SnHgAg2STe3 (Cm, no. 8) | r²SCANh | V/N 31.2 Å³ per atom
Mg2HgSeTe2 (P1) | PET-OMat-S (machine-learned potential) | V/N 32.6 Å³ per atom